DFT results

1. tetragonal Ir2O6W [P42/mnm, no. 136], (211) surface plane: r2SCAN electron work function 5.82 eV
2. MoMn2C [Pnma], (110) surface: r2SCAN electron work function 4.21 eV
3. rhombohedral C5HfW4 [R-3m, no. 166], (01-18) surface plane: r2SCAN electron work function 4.16 eV
4. Ni3AlSi2 [P6/mmm], (21-31) surface, no spin: r2SCAN electron work function 4.69 eV
5. hexagonal Cr6Ge5SiTi3Zr3 [P-62m, no. 189], (10-10) surface plane: r2SCAN electron work function 3.76 eV
6. orthorhombic B4MgMn2 [Immm, no. 71], (110) surface plane: r2SCAN electron work function 4.38 eV
7. CoPd5Si2 [P21/m], (100) surface: r2SCAN electron work function 4.85 eV
8. monoclinic As2CoCrTi2 [P21/m, no. 11], (111) surface plane: r2SCAN+rVV10 electron work function 3.96 eV
9. monoclinic Hf3N6Ti2 [C2/m, no. 12], (131) surface plane: r2SCAN electron work function 2.95 eV
10. orthorhombic NiP2Zn [Cmcm, no. 63], (041) surface plane, no spin: r2SCAN electron work function 4.98 eV
11. V8ReGe [P2/m], (001) surface: PBEsol electron work function 4.28 eV
12. paramontroseite VO2 [Pnma], (101) surface: r2SCAN electron work function 6.04 eV [measured: VO2 (P21/c): work function = 4.81 eV]